Computed values

Compound & Symmetry & Case & Method & Remark & Result \\
\hline
TaWN₂ & Pmn2₁ & - & GGA-PBEsol & - & volume 12.2 Å³/atom \\
Ta₅Fe & P4/mmm & - & HSE12s & doubtful: it relaxed to a cell whose proportions differ from the given one's by over 8% & computed band gap 0.00 eV \\
ordered Ba₀.₅Ca₀.₅O & P4/mmm & - & DFT-LDA & without LO-TO splitting & highest zone-center phonon frequency 377 cm-1 \\
Ba₃B₂Ti₃O₁₂ & P6̄2m & (0001) biaxial strain, ε∥ = +1.6%, ε⊥ = 0 & r²SCAN & - & energy relative to the unstrained cell 6.812 meV/atom; mean in-plane stress, positive in tension 5.080 GPa \\
CaMg₆Sc & P6̄m2 & - & AM05 & doubtful: it includes the strain energy of another functional's geometry & formation energy -0.03 eV/atom \\
CuPt4 & I4/m & +1.6% biaxial strain in the (001) plane & PET-MAD-S 1.6 (machine-learned potential) & - & lowest optical phonon at the zone centre (negative if imaginary) 87.17 cm⁻¹ \\
defect chalcopyrite MnGa₂S₄ & - & +1.5% (001) biaxial strain & MGGAC & - & net magnetic moment 0.71 μB/atom \\
Pb2AlTaO6 & Fm-3m & - & GGA-PBEsol & - & bulk modulus 188 GPa \\